With r²SCAN+rVV10, we obtain for C22H42Si2 (P-1, #2) a V_zz(Si) of 4.16 ×10²¹ V/m² and an electric field gradient asymmetry η at the silicon nucleus of 0.11.

Calculations on Cu2Pd3Pt (Cmmm, #65) with DFT-r2SCAN yield a V_zz(Cu) of 0.82 ×10²¹ V/m², an electric field gradient asymmetry η at the copper nucleus of 0.13, an absolute value of the nuclear quadrupole coupling constant of copper of 4.34 MHz and a highest-frequency Cu NQR line of 2.18 MHz.